Computed values

- diamond-cubic Ge (Fd-3m, cubic), Mg interstitial, charge state +2: r2SCAN + T-matrix (remark: not checked against measurements) resonance frequency for phonon scattering 4.5 THz
- am-In2O3, O atom (bonded to 4 In at 2.11 to 2.30 Å), pristine, quenched model 2: LAK on r2SCAN geometries (remark: such values missed their lab check; a learned potential made the glass) ¹⁷O QCC (C_Q) -1.92 MHz
- amorphous InGaZnO_x (In/Ga/Zn molar ratio 1/3/2), In atom (bonded to 6 O; to 5 O without the defect; 3.83 Å from the defect) at an O vacancy holding one H (charge -1; as H on metal; the missing O was bonded to 3 Ga and 1 Zn; nearest metals Ga at 2.0 Å, Ga at 2.2 Å, Ga at 2.4 Å, Zn at 2.4 Å and Ga at 3.0 Å): DFT (r2SCAN) (remark: such values missed their lab check, which had only other elements; a learned potential made the glass; it may ionize in a larger cell; metals trap two of the electrons, and in HSE06 such forms are almost never as stable as charge +1; includes a lasting rearrangement of the glass) C_Q(¹¹⁵In) 215 MHz, quadrupole asymmetry parameter η 0.69
- clean (0001) surface of ruthenium, bis(ethylcyclopentadienyl)ruthenium adsorbed on a full inhibitor layer of pivalic acid (bound by tBuCOOH → C5H9O2* + ½ H2; 3.8 per nm²), less one molecule per cell,, cell footprint 1.57 nm²: optB88-vdW//r2SCAN+rVV10 (remark: not checked against measurements; the inhibitors move aside, over an unknown barrier) molecular adsorption energy (negative if bound) -0.81 eV
- the gas-phase dissociative electron attachment e⁻ + TiCl2(NH2)2 → TiCl2(NH2)⁻ + NH2: PBE0-D3(BJ)//ωB97X-D3(BJ) (remark: not checked against measurements) thermodynamic threshold energy at 0 K 2.10 eV
- monoclinic HfO2 (P21/c, monoclinic), defect pair of a substitutional Zr impurity at the Hf site and a substitutional C impurity at the O site, charge -2, on the O site with 4 Hf at 2.14 to 2.25 Å, atom: Hf with 6 O at 2.08 to 2.31 Å and 1 C at 2.10 Å, 2.1 Å from the defect: r2SCAN ΔSCF (remark: such values missed their lab check, which had only other elements; the frozen core may make Hf's shifts 10 to 20% too large) Hf 4f core-electron binding energy shift (ΔCEBE) relative to the pristine lattice -1.43 eV, Hf 4f initial-state CLS vs. defect-free bulk -1.09 eV, core-hole screening component of the hafnium 4f XPS chemical shift vs. the defect-free crystal -0.34 eV
- wurtzite AlN (P63mc, hexagonal), substitutional C impurity at the Al site, charge 0, spin 1/2, about Cs symmetry, nucleus: Al with 4 N at 1.87 to 1.94 Å, 2.76 Å from the atom with the most spin, mean of 2 alike: hybrid DFT (HSE06) atomic spin population (Voronoi partitioning) 0.010 electrons, site-projected net spin of s character (PAW sphere) 0.002 electrons, PAW-sphere p spin population of the atom 0.003 electrons, d-orbital spin population in the atom's PAW sphere 0.001 electrons
- clean (111) surface of copper, reaction [C2H3O2]* + HfCl4 → Cl* + [C2H3O2]HfCl3* at a full inhibitor layer of acetic acid (bound by AcOH → C2H3O2* + ½ H2; 6.7 per nm²), supercell area 1.48 nm², p_gas = 10 Pa: transition-state theory on r2SCAN+rVV10 (remark: not checked against measurements; with estimated vibrations) log10 of the first-order pre-exponential factor for reaction of the adsorbed species in s⁻¹ at 250 °C 13.1, decadic logarithm of the rate coefficient in s⁻¹ for reaction out of the adsorbed state at 250 °C 7.9
- aqueous half-reaction [WO2(OH)2(H2O)2] + H⁺ + e⁻ ⇌ [WO(OH)3(H2O)2]: LC-ωPBE-D3(BJ)/SMD//B3LYP-D4 with no outer waters (remark: the same calculation in ωB97M-V/SMD missed its lab check; the method's mean absolute error on like measurements is 0.44 V) standard reduction potential E° versus the standard hydrogen electrode -0.42 V
- bare W(110) surface versus an amorphous Si3N4 surface with 4.3 NH2 per nm² and 4.3 NH per nm², initial uptake of Mo(CO)6 after the inhibitor CF3COOH (100 Pa; a full layer wherever it stays), precursor pressure of 10 Pa: transition-state theory on optB88-vdW//r2SCAN+rVV10 (no better than guessing on published processes) (remark: r2SCAN+rVV10 missed its lab check on sticking probabilities; first steps on ideal surfaces, not a film's selectivity; one patch of a glass that a learned potential made; the limits are for a further step that takes 1 s or no time; the slab has a lower form; this approach missed its lab check on selectivity; uptake on Si3N4 may be too high; uptake on W(110) is rough) lower limit of the common logarithm of the W(110)-to-Si3N4 uptake-rate ratio at 150 °C -0.7, lower limit of the common logarithm of the W(110)-to-Si3N4 uptake-rate ratio at 250 °C -0.1, lower limit of the common logarithm of the W(110)-to-Si3N4 uptake-rate ratio at 350 °C 0.1, orders of magnitude by which uptake on W(110) is faster than on Si3N4 at 150 °C, upper limit 6.6, orders of magnitude by which uptake on W(110) is faster than on Si3N4 at 250 °C, upper limit 4.9, orders of magnitude by which uptake on W(110) is faster than on Si3N4 at 350 °C, upper limit 3.8
- polar orthorhombic HfO2 (Pca2₁) with N on 3.12% of anion sites, charge-compensated by vacancies on 1.56% of O sites, (001)-oriented film, +2% biaxial strain, Hf32O61N2 supercell: r2SCAN+rVV10 (remark: not checked against measurements) calculated energy gap (counting any defect levels) 3.6 eV
- shorted PbTiO3-based FeCAP (P4mm phase, (001) orientation) with Pt(001) electrodes, 17 cation planes thick, ending in PbO, fcc Pt strained to fit the film, abrupt single-domain model, with Sr in place of all the outermost cations at its top interface, polarized toward the top interface: r2SCAN+rVV10 (remark: not checked against measurements; carriers spilled into the film in r2SCAN+rVV10, so barriers and fields reflect a pinned band edge, not the interface) out-of-plane E-field in the film (negative if depolarizing) -4.4 MV/cm
- C54 TiSi2 (Fddd), Mn on Ti's site next to a vacancy of Ti, in the lowest form on its migration path: DFT (r2SCAN) (remark: a rival form or path lies close; not checked against measurements) relaxation volume ΔV_rel -10.3 Å^3
- Si-I, defect pair of the F interstitial and substitutional Sb, q = 0, C3v: DFT (r2SCAN) d(F–Si) at the defect (64-atom host supercell, 1 k-point) 1.750 Å, total magnetic moment (spin contribution) 0 μB
- wurtzite GaN with Er on 8.33% of the cation sites, stress-free, one quasi-random Ga44Er4N48 cell, single domain: r2SCAN+rVV10 (remark: not checked against measurements) e33 1.08 C m⁻², e31 -0.50 C m⁻², e15 -0.31 C m⁻², effective piezoelectric stress coefficient e31,f of a clamped film -0.85 C m⁻²
- beta-Si3N4, Pt interstitial, net magnetization 1 μB (q = +1), 0 μB (q = 0): DFT (r2SCAN) (remark: the carrier changes its orbital on the way; one vibration describes it poorly; such barriers missed their lab check, and real ones can be far lower) Marcus barrier for hole capture in charge state 0 0.00 eV
- beta-Ga2O3 (C2/m), Mn migration by the interstitial mechanism, path: the lowest for long-range travel along one line, charge +2: DFT (r2SCAN) (remark: a rival form or path lies close; the supercell may bias an open shell's anisotropy; not checked against measurements) strain derivative of the migration barrier for biaxial strain in the (001) plane (tensile positive) -98 meV/%, strain coefficient of the migration energy under uniaxial tension along [100] -42 meV/%
- MoO2(HBr)(NH)* on the Mo/N-terminated β-Mo2N(001) surface: rev-vdW-DF2 (remark: some starts fell apart, so it may be short-lived) adsorbate net charge from Bader charge analysis -1.29 e, ΔΦ upon adsorption (1 adsorbate per 1.08 nm²) 0.27 eV, highest adsorbate normal-mode frequency (harmonic approximation) 3407 cm⁻¹
- clean TiN(100) surface, F atom (bonded to Ti of the surface) of the adsorbed product of the step MoF6 → MoF5* + F*, surface coverage 0.86 nm⁻²: RPBE ΔSCF on r2SCAN+rVV10 geometries (remark: its lab check passed, but had no case like this; the program warned about the relaxation's electronic state; may be in another magnetic state; the product may have lower forms) F 1s XPS peak position on a Fermi-referenced binding-energy scale calibrated with one measured line 683.46 eV
- the aqueous reaction SiF3(OSiH3) + NH3 → SiF3(NH2) + SiH3(OH), undissociated molecules at 1 mol/L in pure water, no explicit solvent: LC-ωPBE-D3(BJ)/SMD//B3LYP-D4 (remark: checked against only a few measurements) reaction free energy at 25 °C 30.8 kJ/mol
- the gas-phase dissociative ionization e⁻ + Te(vinyl)Cl → TeCl⁺ + C2H3 + 2 e⁻: B2GP-PLYP-D3(BJ)//ωB97X-D3(BJ) (remark: not checked against measurements) thermodynamic threshold energy at 0 K 11.43 eV
- unsupported (001) nanosheet comprising 6 cationic layers of orthorhombic Pca21-Hf0.5Zr0.5O2, polar c axis, alternating Hf and Zr planes, 1 O per 26 Å² cell on each surface replaced by 2 Cl apiece, surfaces labeled by the as-cut polarization: r2SCAN+rVV10 (remark: not checked against measurements) bulk energy of the parent phase with respect to monoclinic P21/c bulk 39.3 meV per cation
- CCCCC* → CCCC* + C* on Si-terminated TaSi2(10-12): harmonic transition-state theory on rev-vdW-DF2 (remark: this method missed its lab check on barriers; the surface itself rearranges) 200 °C forward rate constant, log10(k/s⁻¹) -0.5, 300 °C forward rate constant, log10(k/s⁻¹) 1.9, 400 °C forward rate constant, log10(k/s⁻¹) 3.6, log10 k_b (s⁻¹ per site, unit coverages) at 300 °C -1.1
- (CH3)3CNH–MoSi2(110) adsorption system (tetragonal substrate, molybdenum/silicon surface termination): RPBE//rev-vdW-DF2 (remark: the same calculation in rev-vdW-DF2 missed its lab check) formation energy referenced to gas-phase CH4, NH3 and H2 3.54 eV
- gas-phase reaction [AlFCl2]2 → 2 AlFCl2: PBE0-D3(BJ) enthalpy change of dissociation at 298 K 186.3 kJ/mol, reaction entropy at 298 K and 1 bar 194 J/(mol K)
- monoclinic P21/c ZrO2 with 9.38% cation-site Cd doping and 4.69% of O sites vacant for charge compensation, fully relaxed, single Zr29Cd3O61 SQS: HSE06 on r2SCAN+rVV10 geometries (remark: not checked against measurements; the polar phase is strongly distorted) energy relative to the polar orthorhombic Pca2_1 phase -53.8 meV per formula unit
- am-InGaZnO4, Zn atom (neighbours O at 1.87, 1.99 and 2.07 Å; H at 1.72 Å; nearest metal Ga at 2.95 Å; 1.72 Å from the defect) at an O vacancy holding one H (charge 0; as H on metal; the missing O was bonded to 1 Ga and 2 Zn; nearest metals Ga at 1.7 Å, Zn at 2.1 Å, In at 2.6 Å, Zn at 3.0 Å and Zn at 3.4 Å): HSE06 on r2SCAN geometries (remark: a learned potential made the glass; this form is never the stable one in HSE06) spin-up minus spin-down s-electron count in the atomic PAW sphere 0.004 electrons, atomic p spin population (PAW sphere) 0.005 electrons, d-projected spin population within the atomic PAW sphere 0.001 electrons
- the reaction H2O* + O* → 2 OH* on Si-terminated MnP-type RhSi(011) (axes b < a < c): harmonic transition-state theory on optB88-vdW//rev-vdW-DF2 (remark: the same calculation in rev-vdW-DF2 missed its lab check on barriers; the barrier may be too low, as DFT didn't follow the whole path) log10 k_b (s⁻¹ per site, unit coverages) at 300 °C -4.3
- amorphous SiO2 with 4.1 OH per nm², reaction OH* + Si(OH)(OtBu)3 → C12H27O4Si* + H2O (Si(OH)(OtBu)3 = tris(tert-butoxy)(hydroxy)silane), 1.45 nm² cell: r2SCAN+rVV10 (remark: one patch of a glass that a learned potential made; the slab has a lower form) d_TS(H–O) of the bond formed in the reaction 1.34 Å, d_TS(Si–O) of the bond formed in the reaction 1.78 Å, d_TS(O–H) of the bond cleaved in the reaction 1.12 Å, d_TS(Si–O) of the bond cleaved in the reaction 1.85 Å, lower bound on the imaginary frequency of the transition state 803 cm⁻¹
- wz-GaN with a cation-site Y concentration of 50%, zero external stress, single Ga24Y24N48 SQS cell, concerted ferroelectric switching via layered hexagonal geometry: DFT (LDA) (remark: the same calculation in r2SCAN+rVV10 missed its lab check; real films switch at far lower fields) intrinsic coercive field from max. dE/dP along the path, forward switching 13.4 MV/cm, intrinsic coercive field from max. dE/dP along the path, backward switching 13.5 MV/cm
- reaction Rh(acac)2* + O* → Rh(acac)* + CH3C(O)2CHC(CH3)O* on Rh(111), acac: acetylacetonate: r2SCAN+rVV10//rev-vdW-DF2 (remark: the same calculation in rev-vdW-DF2 missed its lab check; close to its periodic image, so may depend on the cell's size; DFT didn't follow the whole path; the slab's lower magnetic state isn't used) activation barrier with respect to the separately adsorbed reactants 2.55 eV
- fourth transition state in the aqueous cleavage of the Si-N bond of Si(NH2)2(OH)-NHSiH3 (a cluster model of silicon nitride) by two HF, 3 further explicit waters, etchant at 1 mol/L, its parts already together, associative path; at this point: H transfer: B3LYP-D4/C-PCM internuclear distance of the scissile Si–N bond to the leaving group 1.892 Å, imaginary frequency (absolute value) 804 cm⁻¹